First-principles data

According to harmonic transition-state theory on RPBE//rev-vdW-DF2, the reaction Rh(acac)(cod)* → Rh(cod)* + acac* on Rh(111) precovered with 5.7 CO per nm² (1.57 nm² cell, acac: acetylacetonate, cod: 1,5-cyclooctadiene) (remark: DFT didn't follow the whole path; may be too fast, as any rise to the separated fragments isn't counted; the reactant is unbound in this method, so this means little) has a log10(k$_{1}$/s⁻¹), forward step, T = 200 °C of 13.0, a log10(k$_{1}$/s⁻¹), forward step, T = 300 °C of 13.1 and a log10(k$_{1}$/s⁻¹), forward step, T = 400 °C of 13.1.
According to harmonic transition-state theory on rev-vdW-DF2, the reaction Ir(C2H4)2(Cp)* → Ir(C2H4)2* + (Cp)* on Ir(211) precovered with 7.7 CO per nm² (1.82 nm² cell) (remark: this method missed its lab check on clean surfaces' barriers; the barrier may be too high, as the path starts above the reactants' lowest state; DFT didn't follow the whole path; may be too fast, as any rise to the separated fragments isn't counted) has a log10(k$_{1}$/s⁻¹), forward step, T = 200 °C of -11.9, a log10(k$_{1}$/s⁻¹), forward step, T = 300 °C of -7.6, a log10(k$_{1}$/s⁻¹), forward step, T = 400 °C of -4.6 and a base-10 logarithm of the reaction probability per incident gas molecule at 300 °C, if not blocked by the layer of -12.3.
According to harmonic transition-state theory on r2SCAN+rVV10//rev-vdW-DF2, CH$_{3}$CH* → CH$_{2}$CH* + H* on the Al-terminated D0₂₃ ZrAl$_{3}$(110) surface (remark: the same calculation in rev-vdW-DF2 missed its lab check on barriers) has a log10(k$_{1}$/s⁻¹), forward step, T = 200 °C of 0.8, a log10(k$_{1}$/s⁻¹), forward step, T = 300 °C of 2.9, a log10(k$_{1}$/s⁻¹), forward step, T = 400 °C of 4.3 and a log10 of the reverse rate constant in s⁻¹ at 300 °C, per site at unit coverages of 5.9.
According to harmonic transition-state theory on r2SCAN+rVV10//rev-vdW-DF2, decomposition of adsorbed CH$_{3}$N(CH$_{3}$)CH$_{2}$CH$_{2}$N(CH$_{2}$)CH$_{2}$ to adsorbed CH$_{3}$N(CH$_{3}$)CH$_{2}$CH$_{2}$NCH$_{2}$ and adsorbed CH$_{2}$ on Co/Si-terminated CoSi$_{2}$(110) (remark: the same calculation in rev-vdW-DF2 missed its lab check on barriers) has a log10(k$_{1}$/s⁻¹), forward step, T = 200 °C of 7.4, a log10(k$_{1}$/s⁻¹), forward step, T = 300 °C of 8.5, a log10(k$_{1}$/s⁻¹), forward step, T = 400 °C of 9.2 and a log10 of the reverse rate constant in s⁻¹ at 300 °C, per site at unit coverages of -2.2.
At the harmonic transition-state theory on r2SCAN+rVV10//rev-vdW-DF2 level, HCOOH* → CHOH* + O* on Ru(0001) precovered with 5.9 Cl/nm² (1.02 nm² cell) (remark: the same calculation in rev-vdW-DF2 missed its lab check on clean surfaces' barriers) shows a log10(k$_{1}$/s⁻¹), forward step, T = 200 °C of 1.2, a log10(k$_{1}$/s⁻¹), forward step, T = 300 °C of 3.1 and a log10(k$_{1}$/s⁻¹), forward step, T = 400 °C of 4.4.
According to harmonic transition-state theory on rev-vdW-DF2, SiCl$_{4}$* → SiCl$_{3}$* + Cl* on Si-terminated C54-TiSi$_{2}$(111) with preadsorbed C$_{6}$H$_{6}$ at 1.7 nm⁻² (1.82 nm² cell) (remark: this method missed its lab check on clean surfaces' barriers; may be too fast, as any rise to the separated fragments isn't counted) has a log10(k$_{1}$/s⁻¹), forward step, T = 200 °C of 6.9, a log10(k$_{1}$/s⁻¹), forward step, T = 300 °C of 7.9, a log10(k$_{1}$/s⁻¹), forward step, T = 400 °C of 8.6 and a base-10 logarithm of the reaction probability per incident gas molecule at 300 °C, if not blocked by the layer of -3.7.
According to harmonic transition-state theory on rev-vdW-DF2, adsorbed NiCl$_{2}$ + adsorbed Al → adsorbed AlCl + adsorbed NiCl on Al-terminated NiAl(100) (remark: this method missed its lab check on barriers; the saddle is only one stage's, and another may be higher; DFT didn't follow the whole path) has a log10(k$_{f}$/s⁻¹) at 200 °C, per site at unit coverages of 5.8, a log10(k$_{f}$/s⁻¹) at 300 °C, per site at unit coverages of 7.1, a log10(k$_{f}$/s⁻¹) at 400 °C, per site at unit coverages of 8.0 and a log10 of the reverse rate constant in s⁻¹ at 300 °C, per site at unit coverages of 7.8.
At the harmonic transition-state theory on optB88-vdW//rev-vdW-DF2 level, the reaction Al(Me-amd)(C2H5)2* → Al(C2H5)2* + Me-amd* on Al/Cu-terminated η2-CuAl(001) (axes b < c < a) (Me-amd: N,N'-dimethylacetamidinate) (remark: the same calculation in rev-vdW-DF2 missed its lab check on barriers) shows a log10(k$_{1}$/s⁻¹), forward step, T = 200 °C of 8.9, a log10(k$_{1}$/s⁻¹), forward step, T = 300 °C of 9.7, a log10(k$_{1}$/s⁻¹), forward step, T = 400 °C of 10.3, a log10 of the reverse rate constant in s⁻¹ at 300 °C, per site at unit coverages of 7.1 and a reactive sticking coefficient at 300 °C (log10) of 0.0.
At the harmonic transition-state theory on RPBE//rev-vdW-DF2 level, SiH$_{3}$N(CH$_{3}$)$_{2}$* → SiH$_{2}$N(CH$_{3}$)$_{2}$* + H* over RuSi(110) in the CsCl structure type, Ru/Si-terminated, carrying 6.2 CO/nm² (0.97 nm² cell) (remark: the surface itself rearranges; an adsorbed state may be short-lived; may be too fast, as any rise to the separated fragments isn't counted; the reactant is unbound in this method, so this means little) shows a log10(k$_{1}$/s⁻¹), forward step, T = 200 °C of 6.9, a log10(k$_{1}$/s⁻¹), forward step, T = 300 °C of 8.0 and a log10(k$_{1}$/s⁻¹), forward step, T = 400 °C of 8.8.
At the harmonic transition-state theory on RPBE//rev-vdW-DF2 level, the reaction cyclo[C(CH3)(NCH3)N(CH3)Si]* → SiC(CH3)(NCH3)2* on Ni/Si-terminated NiSi(010) (axes b < a < c) (remark: a bond is so stretched that an adsorbate may be little more than its pieces; the barrier may be far too high, as the path may not begin at the reactant's lowest pose) shows a log10(k$_{1}$/s⁻¹), forward step, T = 200 °C of 5.1, a log10(k$_{1}$/s⁻¹), forward step, T = 300 °C of 6.4 and a log10(k$_{1}$/s⁻¹), forward step, T = 400 °C of 7.4.
According to harmonic transition-state theory on RPBE//rev-vdW-DF2, the reaction TaH2Cp2* → TaHCp2* + H* on N-terminated ε-TaN(10-11) (remark: an adsorbate's ring lies on the surface, and has nearly left its metal) has a log10(k$_{1}$/s⁻¹), forward step, T = 200 °C of 11.7, a log10(k$_{1}$/s⁻¹), forward step, T = 300 °C of 12.0, a log10(k$_{1}$/s⁻¹), forward step, T = 400 °C of 12.2 and a log10 of the reverse rate constant in s⁻¹ at 300 °C, per site at unit coverages of 6.3.
At the harmonic transition-state theory on optB88-vdW//rev-vdW-DF2 level, the elementary step CH$_{3}$N(CH$_{2}$)CH$_{3}$* + * → CH$_{3}$N(CH$_{2}$)CH$_{2}$* + H* on Ni$_{2}$Al$_{3}$(10$\bar{1}$1) with Al termination (remark: the same calculation in rev-vdW-DF2 missed its lab check on barriers) shows a log10(k$_{1}$/s⁻¹), forward step, T = 200 °C of -0.6, a log10(k$_{1}$/s⁻¹), forward step, T = 300 °C of 1.8, a log10(k$_{1}$/s⁻¹), forward step, T = 400 °C of 3.4 and a log10 of the reverse rate constant in s⁻¹ at 300 °C, per site at unit coverages of -3.7.
According to harmonic transition-state theory on rev-vdW-DF2, SiH$_{2}$Cl$_{2}$* → SiH$_{2}$Cl* + Cl* on CoSi(100) (Co/Si-terminated) with 0.6 nm⁻² of preadsorbed 1,4-diisopropyl-1,4-diazabutadiene (1.56 nm² cell, iPr-dad: 1,4-diisopropyl-1,4-diazabutadiene) (remark: this method missed its lab check on clean surfaces' barriers; an adsorbed state may be short-lived; the barrier may be far too high, as the path may not begin at the reactant's lowest pose) has a log10(k$_{1}$/s⁻¹), forward step, T = 200 °C of 7.5, a log10(k$_{1}$/s⁻¹), forward step, T = 300 °C of 8.4 and a log10(k$_{1}$/s⁻¹), forward step, T = 400 °C of 9.1.
According to harmonic transition-state theory on RPBE//rev-vdW-DF2, the surface reaction Si$_{2}$H$_{6}$(a) → 2 SiH$_{3}$(a) on Si-terminated NbSi$_{2}$ (10$\bar{1}$2) precovered with 6.5 Br per square nanometre (1.53 nm² cell) (remark: the surface itself rearranges; an adsorbed state may be short-lived; the layer rearranges into a higher form than its reference, and a lower one may exist; only an estimate, as no saddle converged; the reactant is unbound in this method, so this means little) has a log10(k$_{1}$/s⁻¹), forward step, T = 200 °C of -15.1, a log10(k$_{1}$/s⁻¹), forward step, T = 300 °C of -10.7 and a log10(k$_{1}$/s⁻¹), forward step, T = 400 °C of -7.5.
According to harmonic transition-state theory on rev-vdW-DF2, the surface step H$_{2}$* + Br* → HBr* + H* on an Mo(321) slab carrying 7.2 preadsorbed Br atoms per nm² (1.11 nm² cell) (remark: this method missed its lab check on clean surfaces' barriers; the barrier may be too high, as the path starts above the reactants' lowest state; the layer rearranges into a higher form than its reference, and a lower one may exist; only an estimate, as no saddle converged) has a log10(k$_{f}$/s⁻¹) at 200 °C, per site at unit coverages of -13.2, a log10(k$_{f}$/s⁻¹) at 300 °C, per site at unit coverages of -8.6, a log10(k$_{f}$/s⁻¹) at 400 °C, per site at unit coverages of -5.4 and a log10 of the reverse rate constant in s⁻¹ at 300 °C, per site at unit coverages of -1.6.
At the harmonic transition-state theory on r2SCAN+rVV10//rev-vdW-DF2 level, the reaction Hf(CH3O)(MeCp)2(CH3)(NH3)* → Hf(CH3O)(MeCp)2(CH3)(NH2)* + H* on Hf/N-terminated HfN(100) (remark: the same calculation in rev-vdW-DF2 missed its lab check on barriers; the barrier may be too low, as DFT didn't follow the whole path; the barrier may be far too high, as the path may not begin at the reactant's lowest pose) shows a log10(k$_{1}$/s⁻¹), forward step, T = 200 °C of -10.1, a log10(k$_{1}$/s⁻¹), forward step, T = 300 °C of -6.0, a log10(k$_{1}$/s⁻¹), forward step, T = 400 °C of -3.1 and a log10 of the reverse rate constant in s⁻¹ at 300 °C, per site at unit coverages of -8.6.